First-principles data

Within EAM (force field), AuCu2 (space group Cmcm) is found to have a volume of 13.7 Å³/atom.

Within rev-vdW-DF2, CV2 (space group P-3m1) (remark: doubtful: it includes the strain energy of another functional's geometry) is found to have a formation energy per atom of -0.52 eV per atom. Experiment gives CV2 (phase not stated) a formation enthalpy of -147.5 kJ/mol, or -0.5096 eV/atom (298 K).

Within PET-OMat-S (machine-learned potential), LuScSe4 (space group P4mm) (1/1 superlattice) is found to have a volume of 21.3 Å³/atom.

SrLaNO (space group R3m) was studied in HSE06, where its formation energy per atom equals -2.09 eV per atom.